DFT results

Q: What does r2SCAN+rVV10 give for Ra3Ge2Si2Se (Ima2, orthorhombic)?
A: The mass density is 6.03 g/cc, the energy above the convex hull of competing phases is -12 meV atom⁻¹ and the energy of cohesion is 4.12 eV per atom.

Task: estimate the r2SCAN result for NaHf2NS2 (P-3m1, trigonal).
Answer: mass density 7.80 g/cc, energy above the convex hull of competing phases 47 meV atom⁻¹, energy of cohesion 5.82 eV per atom and N(E_F) 0.12 per eV per atom

Q: What does r2SCAN give for Fe14BeZn (P4/mmm)?
A: The mass density is 7.66 g/cc, the energy above the convex hull of competing phases is 28 meV atom⁻¹, the energy of cohesion is 4.41 eV per atom and the N(E_F) is 0.62 per eV per atom.

Q: What does r2SCAN give for TbNiAl2 (Cmcm, orthorhombic)?
A: The mass density is 6.34 g/cc, the energy above the convex hull of competing phases is -33 meV atom⁻¹ and the N(E_F) is 0.40 per eV per atom.

Task: estimate the r2SCAN result for HgInAlS4 (I-4).
Answer: mass density 4.61 g/cc, energy above the convex hull of competing phases 21 meV atom⁻¹ and energy of cohesion 3.41 eV per atom

Q: What does r2SCAN give for Na2SiO3 (P63mc)?
A: The mass density is 2.57 g/cc, the energy above the convex hull of competing phases is 79 meV atom⁻¹ and the energy of cohesion is 5.03 eV per atom.
In experiments on Na2SiO3 (orthorhombic, Cmc21), the density is 2.61 g/cm³ (293 K).

Task: estimate the r2SCAN result for BaZr6Ta2Sb4S24 (P-31m, trigonal).
Answer: mass density 3.50 g/cc and energy of cohesion 4.87 eV per atom

Q: What does r2SCAN give for TaCoSi (F-43m, cubic)?
A: The mass density is 10.18 g/cc and the energy of cohesion is 6.40 eV per atom.

Task: estimate the r2SCAN+rVV10 result for GaGe2As (I-42d, tetragonal).
Answer: mass density 5.25 g/cc, energy above the convex hull of competing phases 174 meV atom⁻¹ and energy of cohesion 3.60 eV per atom

Task: estimate the r2SCAN result for Bi12RuO20 (R3).
Answer: mass density 8.99 g/cc, energy above the convex hull of competing phases 28 meV atom⁻¹ and energy of cohesion 3.99 eV per atom

Task: estimate the r2SCAN+rVV10 result for CdZn3TeSe3 (R3m, rhombohedral).
Answer: mass density 5.53 g/cc and energy of cohesion 2.83 eV per atom

Q: What does r2SCAN give for Ni3Ge2 (P-6m2)?
A: The mass density is 8.37 g/cc, the energy above the convex hull of competing phases is 48 meV atom⁻¹, the energy of cohesion is 4.57 eV per atom and the N(E_F) is 0.43 per eV per atom.

Task: estimate the r2SCAN result for Tl2Sr3Mn4O12 (C2/m).
Answer: mass density 6.11 g/cc, energy above the convex hull of competing phases 58 meV atom⁻¹ and energy of cohesion 4.90 eV per atom

Task: estimate the r2SCAN result for CaTbGe3 (Pmmn).
Answer: mass density 6.13 g/cc and N(E_F) 0.26 per eV per atom

Q: What does r2SCAN+rVV10 give for Zr2Te3 (R-3, rhombohedral)?
A: The mass density is 6.62 g/cc, the energy above the convex hull of competing phases is 2 meV atom⁻¹, the energy of cohesion is 4.97 eV per atom and the N(E_F) is 0.43 per eV per atom.

Q: What does HSEsol give for CsTbTeCl2 (Pnma, orthorhombic)?
A: The mass density is 4.77 g/cc and the energy above the convex hull of competing phases is 26 meV atom⁻¹.

Task: estimate the r2SCAN+rVV10 result for CsNi27Ge9Te18 (R3m, rhombohedral).
Answer: mass density 6.22 g/cc, energy above the convex hull of competing phases 52 meV atom⁻¹, energy of cohesion 4.15 eV per atom and N(E_F) 0.50 per eV per atom

Q: What does r2SCAN give for TmAl2Ge2 (P4/nmm, tetragonal)?
A: The mass density is 6.14 g/cc, the energy above the convex hull of competing phases is 274 meV atom⁻¹ and the N(E_F) is 0.32 per eV per atom.

Q: What does r2SCAN+U give for Ba4Fe3Cr(SO4)8 (P1)?
A: The mass density is 3.71 g/cc and the energy above the convex hull of competing phases is 62 meV atom⁻¹.

Q: What does r2SCAN give for BaSrCa5Bi2SiO6 (Amm2, orthorhombic)?
A: The mass density is 4.97 g/cc, the energy above the convex hull of competing phases is 26 meV atom⁻¹ and the energy of cohesion is 5.14 eV per atom.

Task: estimate the r2SCAN result for HfTa2Nb2W12Os2 (C2/m, monoclinic).
Answer: mass density 17.75 g/cc, energy above the convex hull of competing phases 16 meV atom⁻¹, energy of cohesion 7.91 eV per atom and N(E_F) 0.31 per eV per atom

Q: What does r2SCAN give for Mn4CoCSb4 (I4/m, tetragonal)?
A: The mass density is 6.74 g/cc, the energy above the convex hull of competing phases is 132 meV atom⁻¹, the energy of cohesion is 3.61 eV per atom and the N(E_F) is 0.38 per eV per atom.

Task: estimate the r2SCAN result for VZn3Ga3 (R-3m, rhombohedral).
Answer: mass density 6.96 g/cc, energy above the convex hull of competing phases 8 meV atom⁻¹, energy of cohesion 2.63 eV per atom and N(E_F) 0.25 per eV per atom

Task: estimate the r2SCAN+rVV10 result for ZnAl2GeAs4 (I-4, tetragonal).
Answer: mass density 4.54 g/cc, energy above the convex hull of competing phases 16 meV atom⁻¹ and energy of cohesion 3.58 eV per atom